Simulation summary

Task: estimate the rev-vdW-DF2 result for lead diselenide (I4/mcm, No. 140).
Answer: net magnetization 0.0 μ_B/atom

Task: estimate the r2SCAN meta-GGA result for Tl2Cu2TiS4 (P42/mcm).
Answer: ρ 5.92 g cm⁻³, energy relative to the most stable decomposition products -45 meV per atom and energy of cohesion 4.00 eV per atom